{"formula": "gas-phase dissociative electron attachment e⁻ + Nb(NtBu)H → NbH + NtBu⁻", "xc": "r2SCAN-D4//ωB97X-D3(BJ)", "remark": "not checked against measurements", "thermodynamic threshold energy at 0 K [eV]": 4.96}
{"formula": "monolayer H-MoTe2 on a polar monolayer of α-In2Se3", "case": "2×2 on √3×√3 cells, rotated by 30°, the polar layer strained to fit, the polar layer's dipole towards H-MoTe2, which lies on its fourfold side", "xc": "rev-vdW-DF2", "remark": "not checked against measurements", "binding energy per area between adjacent layers [meV/Å²]": 15.19, "interlayer separation measured between the facing planes of atoms [Å]": 3.560}
{"formula": "gas-phase reaction Mg(dmamp)2 → Mg(dmamp) + dmamp", "case": "dmamp: 1-dimethylamino-2-methyl-2-propoxo", "xc": "ωB97M(2)//PBE0-D3(BJ)", "remark": "not checked against measurements", "bond dissociation enthalpy at 298 K [kJ/mol]": 487.4}
{"formula": "isolated system of one neutral vanadium atom and one neutral gold atom", "case": "lowest electronic state found, head-on collision, by centre-of-mass energy", "xc": "scalar-relativistic PBE0", "remark": "not checked against measurements", "classical turning point at 1 eV [Å]": 1.876, "classical turning point at 3 eV [Å]": 1.777, "classical turning point at 10 eV [Å]": 1.588, "classical turning point at 30 eV [Å]": 1.359, "classical turning point at 100 eV [Å]": 1.094, "classical turning point at 300 eV [Å]": 0.865}